HSE predicts that MgSi₁₆O₃₂ (No. 10) has a calculated energy gap of 3.25 eV.
r²SCAN predicts that scandium aluminum silicide (Sc₃AlSi₂) (No. 63) has a calculated energy gap of 0.00 eV.